bare Co(0001) slab, reaction HfCl4 → HfCl3* + Cl* at a full inhibitor layer of butylphosphonic acid (bound by BuPO3H2 → PC4H10O3* + ½ H2; 5.4 per nm²), less one molecule per cell,, 1.47 nm² cell, gas at 10 Pa / transition-state theory on optB88-vdW//r2SCAN+rVV10 (remark: not checked against measurements; from a constrained structure, not a true saddle; the inhibitors move aside, over an unknown barrier; the product can fall back, so it assumes a further step that takes 1 s; the top may be a constrained point on the way into the layer; with estimated vibrations) / log10 of the site-normalised net rate (s⁻¹) at 150 °C, parallel reactions not considered -5.7 / log10 of the site-normalised net rate (s⁻¹) at 250 °C, parallel reactions not considered -7.1 / log10 of the site-normalised net rate (s⁻¹) at 350 °C, parallel reactions not considered -7.9
non-crystalline Al<sub>2</sub>O<sub>3</sub> with 7.2 surface OH groups per square nanometer, reaction C7H18NO3Si* + H* → C7H19NO3Si at a full inhibitor layer of (3-aminopropyl)triethoxysilane (bound by APTES + H* → SiC7H18NO2* + C2H6O; 0.9 per nm²), 1.11 nm² cell / transition-state theory on optB88-vdW//r2SCAN+rVV10 (remark: r2SCAN+rVV10 missed its lab check on layers' densities and losses; one patch of a glass that a learned potential made; the slab has a lower form) / log10 of the site-normalised net rate (s⁻¹) at 150 °C, parallel reactions not considered -10.0 / log10 of the site-normalised net rate (s⁻¹) at 250 °C, parallel reactions not considered -4.0 / log10 of the site-normalised net rate (s⁻¹) at 350 °C, parallel reactions not considered 0.0 / log10 of the site-normalised net rate (s⁻¹) at 450 °C, parallel reactions not considered 2.8
Si(100)-(2×1), with one NH2 and one H on each dimer, and every NH2 on the same side of the row, reaction Si-H* + Ru(tmm)(CO)3 → Si-Ru(CO)3(tmm·H)* (Ru(tmm)(CO)3 = tricarbonyl(trimethylenemethane)ruthenium), 1.18 nm² cell, gas at 10 Pa / transition-state theory on ωB97M-V//r2SCAN+rVV10 (remark: r2SCAN+rVV10 missed its lab check on sticking probabilities; from a constrained structure, not a true saddle; with estimated vibrations) / log k (base 10, k in s⁻¹) for the surface reaction from the adsorbed state at 250 °C -8.2
non-crystalline SiO<sub>2</sub> with 4.1 surface OH groups per square nanometer, MoCl5 adsorbed on a full inhibitor layer of (dimethylamino)dimethyl(3,3,3-trifluoropropyl)silane (bound by SiMe2(C2H4CF3)(NMe2) + H* → SiC5H10F3* + C2H7N; 2.1 per nm²), 1.45 nm² cell / transition-state theory on r2SCAN+rVV10 (remark: not checked against measurements; one patch of a glass that a learned potential made; the slab has a lower form; with estimated vibrations) / Arrhenius activation energy of molecular desorption at 400 °C 0.48 eV / log10 of the prefactor of molecular desorption in s⁻¹ at 400 °C 16.5 / lg(k<sub>des</sub>/s⁻¹), molecular desorption, T = 250 °C 11.9 / lg(k<sub>des</sub>/s⁻¹), molecular desorption, T = 400 °C 12.9
bare W(110) slab, reaction MoCp2H2 → C10H11Mo* + H* (by C-H scission; MoCp2H2 = bis(cyclopentadienyl)dihydridomolybdenum) at a full inhibitor layer of bis(dimethylamino)dimethylsilane (bound by SiMe2(NMe2)2 → SiC4H12N* + C2H6N*; 1.3 per nm²), 1.48 nm² cell, gas at 10 Pa / transition-state theory on r2SCAN+rVV10 (remark: not checked against measurements; an unconfirmed saddle; assumes that the H is carried off; other bonds change too; the inhibitors move aside, over an unknown barrier; the top may be a constrained point on the way into the layer; with estimated vibrations) / log10 of the site-normalised net rate (s⁻¹) at 150 °C, parallel reactions not considered -1.7 / log10 of the site-normalised net rate (s⁻¹) at 250 °C, parallel reactions not considered -1.6 / log10 of the site-normalised net rate (s⁻¹) at 350 °C, parallel reactions not considered -1.4
non-crystalline HfO<sub>2</sub> with 6.7 surface OH groups per square nanometer, reaction O-H* + CoCp2 → O-Co(C5H5)* + CpH (CoCp2 = bis(cyclopentadienyl)cobalt), 1.19 nm² cell, gas at 10 Pa / transition-state theory on rev-vdW-DF2//r2SCAN+rVV10 (remark: not checked against measurements; its electronic state is in doubt; one patch of a glass that a learned potential made) / log10 of the first-order rate constant for desorption of the gaseous product in s⁻¹ at 250 °C 11.0
bare TiN(100), reaction CHO2* + H2 → HCOOH + H* at a full inhibitor layer of HCOOH (bound by HCOOH → CHO2* + ½ H2; 5.6 per nm²), 1.78 nm² cell, gas at 10 Pa / transition-state theory on optB88-vdW//r2SCAN+rVV10 (remark: r2SCAN+rVV10 missed its lab check on layers' densities and losses; a higher saddle may lie on the way) / Arrhenius parameter E<sub>a</sub> for the rate constant from the adsorbed state at 250 °C 2.05 eV / log k (base 10, k in s⁻¹) for the surface reaction from the adsorbed state at 250 °C -9.3 / log10 of the backward rate constant (s⁻¹) at 250 °C 10.4 / base-10 logarithm of the reactive sticking coefficient, 250 °C -25.2
bare Mo(110) slab, tricarbonyl(trimethylenemethane)ruthenium adsorbed on a full inhibitor layer of ethanol (bound by EtOH → C2H5O* + ½ H2; 5.9 per nm²), less one molecule per cell,, 1.54 nm² cell, gas at 10 Pa / transition-state theory on r2SCAN+rVV10 (remark: not checked against measurements; it binds more strongly between the inhibitors; the reference layer relaxed to a lower form; with estimated vibrations) / log10 of the fractional coverage of physisorbed or chemisorbed intact molecules in equilibrium with the gas at 250 °C, not counting reactions -10.1
4H-SiC(0001), with one H on each top Si atom, (1-ethyl-1,4-cyclohexadiene)(ethylbenzene)ruthenium adsorbed, 0.98 nm² cell / r2SCAN+rVV10 (remark: not checked against measurements; crowded by its periodic images; on the hexagonally stacked one of this polytype's two terraces) / adsorption energy for molecular (undissociated) adsorption, negative if favourable -0.72 eV
AlN(0001), with NH2 on three in four of the top Al atoms and NH3 on the rest, carrying the product of Mo(MeCp)(CO)2(NO) → Mo(MeCp)(CO)(NO)* + CO, reaction Mo(MeCp)(CO)(NO)* + H2 → MoH(CO)(NO)* + MeCpH, 1.00 nm² cell / r2SCAN+rVV10 (remark: not checked against measurements; other bonds change too; the polar slab has an unscreened field; the reference surface relaxed to a lower form) / reaction energy with the products still adsorbed, referenced to the separated reactants 0.99 eV / desorption energy of the gaseous by-product 0.76 eV
bare Cu(111) slab, bis(diethylamino)silane adsorbed on a full inhibitor layer of butanethiol (bound by BuSH → C4H9S* + ½ H2; 6.1 per nm²), 1.48 nm² cell, gas at 10 Pa / transition-state theory on rev-vdW-DF2//r2SCAN+rVV10 (remark: not checked against measurements; with estimated vibrations) / log10 of the fractional coverage of physisorbed or chemisorbed intact molecules in equilibrium with the gas at 250 °C, not counting reactions -11.5
amorphous InGaZnO4 with 6.9 OH per nm², MoOCl4 adsorbed, 1.16 nm² cell / r2SCAN+rVV10 (remark: includes a rearrangement of the surface; one patch of a glass that a learned potential made; the adsorbed molecule has a nearly broken bond; the slab has a lower form) / dipole moment change per cell upon adsorption (positive end outward = positive) -0.67 e Å / zero-point energy (ZPE) contribution to the adsorption energy 0.03 eV / entropy of adsorption in the harmonic approximation at 250 °C and 1 bar -187 J/(mol K)
clean CoSi<sub>2</sub>(111) surface with Si-Co-Si trilayer termination, HfCl4 adsorbed on a full inhibitor layer of aniline (bound by aniline → C6H6N* + H*; 3.6 per nm²), less one molecule per cell,, 1.10 nm² cell / transition-state theory on rev-vdW-DF2//r2SCAN+rVV10 (remark: not checked against measurements; with estimated vibrations) / Arrhenius activation energy of molecular desorption at 250 °C 0.92 eV / lg(k<sub>des</sub>/s⁻¹), molecular desorption, T = 150 °C 6.0 / lg(k<sub>des</sub>/s⁻¹), molecular desorption, T = 250 °C 8.1 / lg(k<sub>des</sub>/s⁻¹), molecular desorption, T = 350 °C 9.5
amorphous WO<sub>3</sub> with 4.1 OH/nm² (model of the native oxide on W), HfCl4 adsorbed on a full inhibitor layer of butylphosphonic acid (bound by BuPO3H2 + OH* → PC4H10O3* + H2O; 1.4 per nm²), less one molecule per cell,, 1.46 nm² cell / ωB97M-V//r2SCAN+rVV10 (remark: not checked against measurements; one patch of a glass that a learned potential made) / adsorption energy for molecular (undissociated) adsorption, negative if favourable -1.24 eV
hydroxylated (0001) surface of hexagonal La<sub>2</sub>O<sub>3</sub> with 10.0 OH groups per nm², reaction [C4H9S]* + Ru(EtCp)2 → EtCp* + [C4H9S]Ru(EtCp) (Ru(EtCp)2 = bis(ethylcyclopentadienyl)ruthenium) at a full inhibitor layer of butanethiol (bound by BuSH + OH* → C4H9S* + H2O; 5.8 per nm²), 1.20 nm² cell, gas at 10 Pa / transition-state theory on HSE06-D3(BJ)//r2SCAN+rVV10 (remark: not checked against measurements; crowded by its periodic images; from a constrained structure, not a true saddle; the final products' energy is unknown; the slab has a lower form; the surface has many forms, and lower ones may exist; with estimated vibrations) / log10 of the site-normalised net rate (s⁻¹) at 150 °C, parallel reactions not considered -124.9 / log10 of the site-normalised net rate (s⁻¹) at 250 °C, parallel reactions not considered -101.3 / log10 of the site-normalised net rate (s⁻¹) at 350 °C, parallel reactions not considered -85.3
hydroxylated monoclinic ZrO2(-111), with 4.5 bridging OH per nm², carrying the product of O-H* + Ru(PhEt)(Et-chd) → O-Ru(PhEt)(Et-chd·H)*, reaction Ru(PhEt)(Et-chd·H)* + H2 → RuH(PhEt)* + Et-chd·H2, 1.33 nm² cell, gas at 10 Pa / transition-state theory on r2SCAN+rVV10 (remark: not checked against measurements; a lower path may exist; its electronic state is in doubt; the saddle may be that of another motion; with estimated vibrations) / Arrhenius parameter E<sub>a</sub> for the rate constant from the adsorbed state at 250 °C 1.46 eV / lg(A/s⁻¹) for the forward reaction of the adsorbed reactant, T = 250 °C 13.9 / log k (base 10, k in s⁻¹) for the surface reaction from the adsorbed state at 250 °C -0.1 / log10 of the backward rate constant (s⁻¹) at 250 °C -1.9 / base-10 logarithm of the reactive sticking coefficient, 250 °C -12.5
bare Ru(0001) slab, reaction [C3H4F3S]* + Hf(NMe2)4 → NMe2* + [C3H4F3S]Hf(NMe2)3 (Hf(NMe2)4 = tetrakis(dimethylamido)hafnium) at a full inhibitor layer of CF3C2H4SH (bound by CF3C2H4SH → C3H4SF3* + ½ H2; 5.7 per nm²), 1.57 nm² cell / optB88-vdW//r2SCAN+rVV10 (remark: not checked against measurements; a surface atom is drawn up, over an unknown barrier; an inhibitor lifts off the surface, over an unknown barrier; from a constrained structure, not a true saddle) / saddle-point energy relative to the isolated reactants 7.21 eV / E<sub>a</sub> from the adsorbed state 7.94 eV
amorphous MoO3 with 4.1 OH per nm² (a model of molybdenum's native oxide), HfCl4 adsorbed on a full inhibitor layer of ethanol (bound by EtOH + OH* → C2H5O* + H2O; 3.4 per nm²), 1.46 nm² cell / transition-state theory on HSE06-D3(BJ)//r2SCAN+rVV10 (remark: not checked against measurements; one patch of a glass that a learned potential made; with estimated vibrations) / Arrhenius activation energy of molecular desorption at 250 °C 1.66 eV / lg(k<sub>des</sub>/s⁻¹), molecular desorption, T = 150 °C -2.0 / lg(k<sub>des</sub>/s⁻¹), molecular desorption, T = 250 °C 1.8 / lg(k<sub>des</sub>/s⁻¹), molecular desorption, T = 350 °C 4.4
amorphous Si3N4 with 4.3 NH2 and 4.3 NH per nm², carrying the product of N-H* + Ru(EtCp)(NC4H4) → N-Ru(EtCp)* + pyrrole, reaction Ru(EtCp)* + H2 → RuH(EtCp)* + H* (with that H on an atom that held the fragment), 1.16 nm² cell, gas at 10 Pa / transition-state theory on optB88-vdW//r2SCAN+rVV10 (remark: not checked against measurements; a higher saddle may lie on the way; a lower path may exist; its edge-sharing tetrahedra may be unusually reactive; one patch of a glass that a learned potential made; the precursor's own reaction is doubtful; the slab has a lower form) / Arrhenius parameter E<sub>a</sub> for the rate constant from the adsorbed state at 250 °C 1.05 eV / log k (base 10, k in s⁻¹) for the surface reaction from the adsorbed state at 250 °C 0.3 / log10 of the backward rate constant (s⁻¹) at 250 °C 4.3 / log10 of the forward rate per site in s⁻¹ at 250 °C, ignoring the reverse reaction -6.9
disordered RuO2 layer on Ru(0001), with 3.8 OH per nm² (a model of ruthenium's native oxide), carrying the product of O-H* + MoOF4 → O-MoOF3* + HF, H2 adsorbed, 1.57 nm² cell / optB88-vdW//r2SCAN+rVV10 (remark: not checked against measurements; its electronic state is in doubt; one patch of a glass that a learned potential made) / adsorption energy for molecular (undissociated) adsorption, negative if favourable -0.12 eV
bare Rh(111) slab, reaction Ru(EtCp)2 → C14H17Ru* + H* (by C-H scission; Ru(EtCp)2 = bis(ethylcyclopentadienyl)ruthenium) at a full inhibitor layer of butanethiol (bound by BuSH → C4H9S* + ½ H2; 7.0 per nm²), less one molecule per cell,, 0.99 nm² cell, gas at 10 Pa / transition-state theory on optB88-vdW//r2SCAN+rVV10 (remark: not checked against measurements; a higher saddle may lie on the way; its electronic state is in doubt; r2SCAN+rVV10's magnetism here may be an artefact; the reference layer relaxed to a lower form; with estimated vibrations) / Arrhenius parameter E<sub>a</sub> for the rate constant from the adsorbed state at 250 °C 3.83 eV / log k (base 10, k in s⁻¹) for the surface reaction from the adsorbed state at 250 °C -23.9 / log10 of the backward rate constant (s⁻¹) at 250 °C 9.3 / base-10 logarithm of the reactive sticking coefficient, 250 °C -34.3
wurtzite-phase ZnO(0001) hydroxylated to a coverage of 5.6 bridge-bonded OH per nm², tricarbonyl(trimethylenemethane)ruthenium adsorbed, 1.08 nm² cell / r2SCAN+rVV10 (remark: not checked against measurements; a lower, reacted state exists; includes a rearrangement of the surface; the polar slab has an unscreened field) / adsorption energy for molecular (undissociated) adsorption, negative if favourable -0.69 eV
wurtzite CoO(0001) with 5.7 bridging OH per nm² (a model of cobalt's native oxide), reaction [C4H9O3P]H* + MoCl5 → [C4H9O3P]MoCl4* + HCl at a full inhibitor layer of butylphosphonic acid (bound by BuPO3H2 → PC4H10O3* + H*; 2.8 per nm²), 1.40 nm² cell, gas at 10 Pa / transition-state theory on optB88-vdW//r2SCAN+rVV10 (remark: not checked against measurements; a chelated product may be lower; an unconfirmed saddle; its electronic state is in doubt; this method nearly closes the oxide's gap; with estimated vibrations) / log10 of the backward rate constant (s⁻¹) at 400 °C 12.8
hydroxylated rutile SnO<sub>2</sub>(110) surface, terminal OH density 4.7 nm⁻² and bridging OH density 4.7 nm⁻², HfCl4 adsorbed on a full inhibitor layer of (dimethylamino)trimethylsilane (bound by SiMe3(NMe2) + H* → SiC3H9* + C2H7N; 2.3 per nm²), 1.29 nm² cell / r2SCAN+rVV10 (remark: sensitive to the slab's thickness) / closest Hf···H contact, Hf of the molecule to H of an inhibitor 3.25 Å / vertical distance of the precursor's Hf above the undisturbed layer's highest heavy atom 3.4 Å / Bader net charge of the adsorbate 0.00 e